According to r²SCAN+U, Mn5O8 [Pmn2_1, #31] has a bulk modulus of 155 GPa.

At the HSE06 level, CuNiVO4 [Cmcm, #63] shows a calculated band gap of 2.7 eV.

At the r²SCAN+rVV10 level, Rh3SnBi2 [P6/mmm, #191] shows a net moment of 0.0 μB/atom.

According to RPBE, a (101)-oriented surface of Cr2MnC2 [Pnma, #62] has an adsorption energy of H by RPBE of -0.54 eV.

At the r²SCAN+U level, Ge2VO6 [P4_2/mnm, #136] shows a bulk modulus of 256 GPa.

According to r2SCAN, ReAlSi [I4_1/amd, #141] has a density of 9.93 g/cm³ and a cohesive energy of 5.74 eV/atom.

According to r²SCAN+rVV10, Ir4As3Se5 [R3] has a volume of 18 Å³/atom.

At the HSE06 level, SnWO4 [P21/c] shows a calculated least direct gap of 3.17 eV. In the lab, SnWO4 (β, cubic, P213) shows a band gap of 2.6 eV.